Task: estimate the r2SCAN+rVV10 result for the etch step CHF3(g) → CF2 (near the surface, with no covalent bond to it) + F (on 1 Al) + H (on 1 O) (CHF3 breaking its C-F bond) on Al₂O₃(0001) (α phase, bare surface) (1.37 nm² cell).
Answer: r(F-C) at the TS, bond broken 1.99 angstrom and ω_imag at the TS, lower bound on its absolute value 355 cm-1